Within SevenNet-0 (machine-learned potential), LaNi4Ga6 (P-6m2) is found to have an elastic tensor component C44 of 29.03 GPa, a max. Γ phonon freq. (computed cell) of 218.5 1/cm, a VRH Poisson's ratio of 0.393, a polycrystalline longitudinal elastic wave velocity vl of 4.437 km s⁻¹, a vt (polycrystal) of 1.864 km s⁻¹ and a Debye temperature derived from elastic moduli of 252.2 K. Ti2RhN (R-3m) was studied in MACE-MPA-0 (machine-learned potential), where its elastic tensor component C44 equals 35.21 GPa, its VRH Poisson's ratio equals 0.348, its polycrystalline longitudinal elastic wave velocity vl equals 6.090 km s⁻¹, its vt (polycrystal) equals 2.943 km s⁻¹ and its Debye temperature derived from elastic moduli equals 424.2 K. Within PET-MAD-S 1.6 (machine-learned potential), Pb2SnSeTe2 (P3m1) is found to have an elastic tensor component C44 of 35.05 GPa, a VRH Poisson's ratio of 0.285, a polycrystalline longitudinal elastic wave velocity vl of 3.069 km s⁻¹, a vt (polycrystal) of 1.684 km s⁻¹ and a Debye temperature derived from elastic moduli of 175.1 K. H3SBr (R3m) was studied in DFT (LDA) (remark: doubtful: it relaxed to a cell whose proportions differ from the given one's by over 8%), where its elastic tensor component C44 equals 12.97 GPa and its VRH Poisson's ratio equals 0.295.